{"compound": "clean hexagonal La₂O₃(0001)", "system": "F atom (bonded to 3 La of the surface; F-surface La 2.46 to 2.59 Å) of reacted XeF2 (split into Xe (on La) and 2 × F (on La)), surface coverage 0.83 nm⁻²", "method": "r2SCAN ΔSCF on r2SCAN+rVV10 geometries", "remark": "not checked against measurements; other products may be lower; a little less sure, as it converged slowly", "F 1s binding energy shift relative to F bonded to Xe in gas-phase XeF₂ [eV]": -2.28, "final-state contribution to the F 1s core-level shift relative to F bonded to Xe in gas-phase XeF₂ [eV]": -1.06}
{"compound": "reaction C6H6* → cyclo[CCHCHCHCHCH]* + H* on Si-terminated tetragonal WSi2(112) precovered with 14.5 Si per nm²", "system": "cell cross-section 1.24 nm^2", "method": "RPBE//rev-vdW-DF2", "remark": "not checked against measurements; the layer rearranges into a lower form than its reference; an adsorbed state may be short-lived; the surface itself rearranges; the search may have missed a lower arrangement of the layer", "ΔE_rxn (species adsorbed separately) [eV]": -1.01}
{"compound": "reaction cyclo[CH(SiCl₃)CHCHCHCH]* → cyclo[CH(SiCl₂)CHCHCHCH]* + Cl* on Si-terminated ZrSi₂(021) (axes c < a < b)", "method": "rev-vdW-DF2", "remark": "not checked against measurements", "ΔE_rxn (species adsorbed separately) [eV]": -0.77}
{"compound": "first intermediate in the aqueous cleavage of the Si-O bond of SiF₃-OSi(OH)₃ (a cluster model of SiO₂) by acid hydrolysis with H₃O⁺", "system": "1 further explicit water, etchant at 1 mol/L, associative path; at this point: adduct", "method": "B3LYP-D4/C-PCM", "Si–O_LG distance (LG: leaving group) [angstrom]": 1.609}